DFT results

## amorphous In-Ga oxide (In:Ga = 1:2), O atom (bonded to 4 In; 3.05 Å from the defect) at an O vacancy (charge +2; the missing O was bonded to 1 In and 3 Ga; nearest metals Ga at 1.8 Å, Ga at 2.3 Å, In at 2.8 Å, Ga at 3.2 Å and Ga at 3.5 Å)
r²SCAN results
remark: not checked against measurements; a learned potential made the glass; without the cell's charged background, about 0.2 eV higher per unit of positive charge; with the core hole its sign may differ
initial-state O 1s core-level binding energy shift relative to the O average in the defect-free film: 0.41 eV
initial-state ΔBE(O 1s) vs. the same atom without the defect: 0.04 eV

## amorphous In-Zn mixed oxide with a molar In-to-Zn ratio of 1:3, O atom (bonded to 2 In and 2 Zn; 3.88 Å from the defect) at an O vacancy holding one H (charge -1; as H on metal; the missing O was bonded to 1 In and 3 Zn; nearest metals In at 1.7 Å, Zn at 1.9 Å, Zn at 2.0 Å, Zn at 2.2 Å and Zn at 3.1 Å)
r²SCAN results
remark: not checked against measurements; a learned potential made the glass; it may ionize in a larger cell; metals trap two of the electrons, and in HSE06 such forms are almost never as stable as charge +1; without the cell's charged background, about 0.2 eV higher per unit of positive charge; with the core hole its sign may differ
initial-state O 1s core-level binding energy shift relative to the O average in the defect-free film: -0.17 eV
initial-state ΔBE(O 1s) vs. the same atom without the defect: -0.14 eV

## amorphous In-Ga mixed oxide with a molar In-to-Ga ratio of 1:5, O atom (bonded to 1 In and 2 Ga; 3.64 Å from the defect) (the higher in shift of 2 such) at interstitial H (charge -1; as a hydroxyl; nearest metals Ga at 2.2 Å, In at 2.6 Å, Ga at 2.8 Å, Ga at 2.8 Å and Ga at 3.1 Å)
r²SCAN results
remark: not checked against measurements; a learned potential made the glass; metals trap two of the electrons, and in HSE06 such forms are almost never as stable as charge +1; includes a lasting rearrangement of the glass; without the cell's charged background, about 0.2 eV higher per unit of positive charge; with the core hole its sign may differ
initial-state O 1s core-level binding energy shift relative to the O average in the defect-free film: 0.02 eV
initial-state ΔBE(O 1s) vs. the same atom without the defect: 0.05 eV

## amorphous In-Ga-Zn-O (In:Ga:Zn = 2:1:3), O atom (neighbours Zn at 2.04 Å (which has 4 O), In at 2.19 Å (5 O), In at 2.22 Å (5 O), Zn at 2.27 Å (4 O); 3.88 Å from the defect) at interstitial H (charge -1; as H on metal; nearest metals In at 1.9 Å, In at 2.0 Å, In at 3.0 Å, Zn at 3.5 Å and Zn at 3.6 Å)
r²SCAN results
remark: not checked against measurements; a learned potential made the glass; usually not the lowest form at this charge; includes a lasting rearrangement of the glass; without the cell's charged background, about 0.2 eV higher per unit of positive charge; with the core hole its sign may differ
initial-state O 1s core-level binding energy shift relative to the O average in the defect-free film: 0.58 eV
initial-state ΔBE(O 1s) vs. the same atom without the defect: 0.34 eV

## amorphous In-Ga-Zn oxide (In:Ga:Zn = 2:3:1), O atom (bonded to 3 In and 1 Zn; 3.15 Å from the defect) at an O vacancy holding one H (charge +1; as H on metal; the missing O was bonded to 2 In and 2 Ga; nearest metals In at 2.1 Å, Ga at 2.2 Å, Ga at 2.4 Å, In at 2.5 Å and Zn at 2.9 Å)
r²SCAN results
remark: not checked against measurements; a learned potential made the glass; without the cell's charged background, about 0.2 eV higher per unit of positive charge; with the core hole its sign may differ
initial-state O 1s core-level binding energy shift relative to the O average in the defect-free film: 0.44 eV
initial-state ΔBE(O 1s) vs. the same atom without the defect: -0.05 eV

## amorphous In-Ga-Zn-O (In:Ga:Zn = 3:2:1), O atom (bonded to 1 In, 1 Ga and 1 Zn; 1.46 Å from the defect) at interstitial H (charge +1; as a hydroxyl; nearest metals Ga at 2.3 Å, Zn at 2.5 Å, Ga at 2.7 Å, In at 2.7 Å and Ga at 3.0 Å)
r²SCAN results
remark: not checked against measurements; a learned potential made the glass; without the cell's charged background, about 0.2 eV higher per unit of positive charge; with the core hole its sign may differ
initial-state O 1s core-level binding energy shift relative to the O average in the defect-free film: 0.28 eV
initial-state ΔBE(O 1s) vs. the same atom without the defect: 0.51 eV

## amorphous Ga-Zn mixed oxide with a molar Ga-to-Zn ratio of 2:1, O vacancy holding two H (charge +2)
r²SCAN results
remark: not checked against measurements; a learned potential made the glass; without the cell's charged background, about 0.2 eV higher per unit of positive charge; with the core hole its sign may differ; some sites include a lasting rearrangement of the glass
average over 8 defect sites of the mean initial-state O 1s core-level binding-energy shift of non-hydroxyl O atoms within 4 Å of the defect, relative to the same atoms without the defect: 0.15 eV
initial-state O 1s core-level shift (CLS) in binding energy, averaged over non-OH O within a 4 Å radius of the defect versus the same atoms in the pristine host, lowest among 8 defect sites: 0.00 eV
initial-state ΔE$_{B}$(O 1s) (mean for non-hydroxyl O within 4 Å of the defect, referenced to the same atoms in the defect-free cell, highest of 8 sites): 0.34 eV

## amorphous Ga-Zn mixed oxide with a molar Ga-to-Zn ratio of 1:2, O atom (bonded to 4 Zn; 3.19 Å from the defect) at an O vacancy (charge 0; the missing O was bonded to 1 Ga and 2 Zn; nearest metals Ga at 1.5 Å, Zn at 1.5 Å, Zn at 1.9 Å, Ga at 3.0 Å and Zn at 3.3 Å)
r²SCAN results
remark: not checked against measurements; a learned potential made the glass; with the core hole its sign may differ
initial-state O 1s core-level binding energy shift relative to the O average in the defect-free film: -0.09 eV
initial-state ΔBE(O 1s) vs. the same atom without the defect: -0.17 eV

## amorphous In-Ga oxide (In:Ga = 2:1), O atom (bonded to 2 In and 2 Ga; to 1 In and 2 Ga without the defect; 2.59 Å from the defect) at an O vacancy holding one H (charge -1; as H on metal; the missing O was bonded to 2 In and 1 Ga; nearest metals Ga at 1.5 Å, In at 2.0 Å, In at 2.6 Å, In at 3.2 Å and Ga at 3.2 Å)
r²SCAN results
remark: not checked against measurements; a learned potential made the glass; it may ionize in a larger cell; metals trap two of the electrons, and in HSE06 such forms are almost never as stable as charge +1; without the cell's charged background, about 0.2 eV higher per unit of positive charge; with the core hole its sign may differ
initial-state O 1s core-level binding energy shift relative to the O average in the defect-free film: -0.37 eV
initial-state ΔBE(O 1s) vs. the same atom without the defect: -0.02 eV

## amorphous Ga-Zn mixed oxide with a molar Ga-to-Zn ratio of 5:1, O atom (bonded to 3 Ga; 3.02 Å from the defect) at an O vacancy (charge +2; the missing O was bonded to 3 Ga; nearest metals Ga at 1.8 Å, Ga at 2.0 Å, Ga at 2.4 Å, Ga at 3.2 Å and Ga at 3.2 Å)
r²SCAN results
remark: not checked against measurements; a learned potential made the glass; without the cell's charged background, about 0.2 eV higher per unit of positive charge; with the core hole its sign may differ
initial-state O 1s core-level binding energy shift relative to the O average in the defect-free film: 0.07 eV
initial-state ΔBE(O 1s) vs. the same atom without the defect: 0.12 eV

## amorphous In-Ga-Zn-O (In:Ga:Zn = 10:1:1), O atom (bonded to 3 In and 1 Zn; 3.06 Å from the defect) at interstitial H (charge +1; as a hydroxyl; nearest metals In at 2.8 Å, In at 2.9 Å, In at 2.9 Å, In at 3.0 Å and In at 3.0 Å)
r²SCAN results
remark: not checked against measurements; a learned potential made the glass; includes a lasting rearrangement of the glass; without the cell's charged background, about 0.2 eV higher per unit of positive charge; with the core hole its sign may differ
initial-state O 1s core-level binding energy shift relative to the O average in the defect-free film: -0.22 eV
initial-state ΔBE(O 1s) vs. the same atom without the defect: -0.06 eV

## amorphous In-Ga-Zn-O (In:Ga:Zn = 3:1:1), O atom (bonded to 3 In; 1.91 Å from the defect) at interstitial H (charge +1; as a hydroxyl; nearest metals Ga at 2.4 Å, In at 2.6 Å, Ga at 2.6 Å, In at 2.9 Å and In at 2.9 Å)
r²SCAN results
remark: not checked against measurements; a learned potential made the glass; without the cell's charged background, about 0.2 eV higher per unit of positive charge; with the core hole its sign may differ
initial-state O 1s core-level binding energy shift relative to the O average in the defect-free film: -0.74 eV
initial-state ΔBE(O 1s) vs. the same atom without the defect: 0.19 eV

## amorphous In-Zn mixed oxide with a molar In-to-Zn ratio of 1:2, O atom (neighbours Zn at 1.94 Å (which has 4 O), Zn at 1.96 Å (3 O), In at 2.26 Å (5 O), In at 2.32 Å (6 O); 2.61 Å from the defect) at an O vacancy holding one H (charge +1; as H on metal; the missing O was bonded to 4 Zn; nearest metals Zn at 1.9 Å, Zn at 1.9 Å, Zn at 2.0 Å, Zn at 2.5 Å and Zn at 3.5 Å)
r²SCAN results
remark: not checked against measurements; a learned potential made the glass; without the cell's charged background, about 0.2 eV higher per unit of positive charge; with the core hole its sign may differ
initial-state O 1s core-level binding energy shift relative to the O average in the defect-free film: 0.21 eV
initial-state ΔBE(O 1s) vs. the same atom without the defect: 0.17 eV

## amorphous Ga-Zn mixed oxide with a molar Ga-to-Zn ratio of 1:1, O atom (bonded to 1 Ga and 3 Zn; 3.91 Å from the defect) at an O vacancy holding one H (charge -1; as H on metal; the missing O was bonded to 2 Ga and 1 Zn; nearest metals Ga at 1.4 Å, Ga at 2.0 Å, Zn at 2.0 Å, Ga at 3.3 Å and Ga at 3.5 Å)
r²SCAN results
remark: not checked against measurements; a learned potential made the glass; metals trap two of the electrons; includes a lasting rearrangement of the glass; without the cell's charged background, about 0.2 eV higher per unit of positive charge; with the core hole its sign may differ
initial-state O 1s core-level binding energy shift relative to the O average in the defect-free film: 0.47 eV
initial-state ΔBE(O 1s) vs. the same atom without the defect: -0.13 eV

## amorphous InGaZnO$_{4}$ with a low mass density of 4.75 g cm⁻³, O atom (neighbours Ga at 1.86 Å (which has 4 O), In at 2.11 Å (5 O), In at 2.11 Å (5 O); 2.7 Å from the defect) at an O vacancy holding two H (charge 0; as two H on metals; the missing O was bonded to 2 In, 1 Ga and 1 Zn; nearest metals In at 2.0 Å, Ga at 2.3 Å, Zn at 2.6 Å, In at 2.6 Å and Zn at 3.5 Å)
r²SCAN results
remark: not checked against measurements; a learned potential made the glass; includes a lasting rearrangement of the glass; with the core hole its sign may differ
initial-state O 1s core-level binding energy shift relative to the O average in the defect-free film: 0.13 eV
initial-state ΔBE(O 1s) vs. the same atom without the defect: -0.46 eV

## amorphous In-Ga-Zn oxide (In:Ga:Zn = 1:4:1), O atom (bonded to 2 Ga and 1 Zn; 3.11 Å from the defect) at interstitial H (charge -1; as a hydroxyl; nearest metals Ga at 2.4 Å, Ga at 2.7 Å, In at 2.8 Å, In at 3.0 Å and Ga at 3.1 Å)
r²SCAN results
remark: not checked against measurements; a learned potential made the glass; metals trap two of the electrons, and in HSE06 such forms are almost never as stable as charge +1; without the cell's charged background, about 0.2 eV higher per unit of positive charge; with the core hole its sign may differ
initial-state O 1s core-level binding energy shift relative to the O average in the defect-free film: 0.26 eV
initial-state ΔBE(O 1s) vs. the same atom without the defect: -0.07 eV

## amorphous In-Ga-Zn oxide (In:Ga:Zn = 5:1:6), O atom (bonded to 2 In and 2 Zn; 2.92 Å from the defect) at an O vacancy holding one H (charge +1; as H on metal; the missing O was bonded to 3 In and 1 Zn; nearest metals Zn at 2.0 Å, In at 2.3 Å, In at 2.4 Å, In at 2.8 Å and In at 2.8 Å)
r²SCAN results
remark: not checked against measurements; a learned potential made the glass; without the cell's charged background, about 0.2 eV higher per unit of positive charge; with the core hole its sign may differ
initial-state O 1s core-level binding energy shift relative to the O average in the defect-free film: 0.09 eV
initial-state ΔBE(O 1s) vs. the same atom without the defect: -0.04 eV

## amorphous Ga-Zn mixed oxide with a molar Ga-to-Zn ratio of 1:5, O atom (bonded to 1 Ga and 2 Zn; 2.68 Å from the defect) at interstitial H (charge -1; as a hydroxyl; nearest metals Zn at 2.4 Å, Zn at 2.4 Å, Zn at 2.5 Å, Ga at 2.6 Å and Zn at 2.8 Å)
r²SCAN results
remark: not checked against measurements; a learned potential made the glass; metals trap two of the electrons, and in HSE06 such forms are almost never as stable as charge +1; without the cell's charged background, about 0.2 eV higher per unit of positive charge; with the core hole its sign may differ
initial-state O 1s core-level binding energy shift relative to the O average in the defect-free film: -0.47 eV
initial-state ΔBE(O 1s) vs. the same atom without the defect: -0.33 eV

## amorphous In-Zn mixed oxide with a molar In-to-Zn ratio of 5:1, O atom (bonded to 2 In and 2 Zn; 3.63 Å from the defect) at interstitial H (charge +1; as a hydroxyl; nearest metals In at 2.6 Å, In at 2.7 Å, In at 2.8 Å, In at 2.9 Å and In at 3.1 Å)
r²SCAN results
remark: not checked against measurements; a learned potential made the glass; without the cell's charged background, about 0.2 eV higher per unit of positive charge; with the core hole its sign may differ
initial-state O 1s core-level binding energy shift relative to the O average in the defect-free film: 0.46 eV
initial-state ΔBE(O 1s) vs. the same atom without the defect: 0.13 eV

## amorphous In-Ga-Zn-O (In:Ga:Zn = 1:1:2), O atom (bonded to 1 Ga and 2 Zn; 3.16 Å from the defect) at an O vacancy (charge +2; the missing O was bonded to 1 In, 1 Ga and 1 Zn; nearest metals In at 2.2 Å, Ga at 2.3 Å, Zn at 2.4 Å, Zn at 3.2 Å and Zn at 3.3 Å)
r²SCAN results
remark: not checked against measurements; a learned potential made the glass; without the cell's charged background, about 0.2 eV higher per unit of positive charge; with the core hole its sign may differ
initial-state O 1s core-level binding energy shift relative to the O average in the defect-free film: -0.41 eV
initial-state ΔBE(O 1s) vs. the same atom without the defect: -0.12 eV

## amorphous In-Ga-Zn-O (In:Ga:Zn = 4:1:1), O atom (bonded to 1 In, 1 Ga and 1 Zn; to 2 In and 1 Ga without the defect; 2.21 Å from the defect) at an O vacancy holding one H (charge +1; as H on metal; the missing O was bonded to 2 In, 1 Ga and 1 Zn; nearest metals Ga at 1.6 Å, Zn at 2.1 Å, In at 2.4 Å, In at 2.5 Å and Ga at 3.2 Å)
r²SCAN results
remark: not checked against measurements; a learned potential made the glass; without the cell's charged background, about 0.2 eV higher per unit of positive charge; with the core hole its sign may differ
initial-state O 1s core-level binding energy shift relative to the O average in the defect-free film: 0.00 eV
initial-state ΔBE(O 1s) vs. the same atom without the defect: -0.07 eV

## amorphous In-Ga oxide (In:Ga = 1:1), O atom (bonded to 3 Ga; to 1 In and 3 Ga without the defect; 1.94 Å from the defect) at an O vacancy (charge 0; the missing O was bonded to 3 Ga; nearest metals Ga at 1.4 Å, Ga at 1.9 Å, Ga at 2.3 Å, In at 3.4 Å and Ga at 3.7 Å)
r²SCAN results
remark: not checked against measurements; a learned potential made the glass; with the core hole its sign may differ
initial-state O 1s core-level binding energy shift relative to the O average in the defect-free film: -0.48 eV
initial-state ΔBE(O 1s) vs. the same atom without the defect: -0.04 eV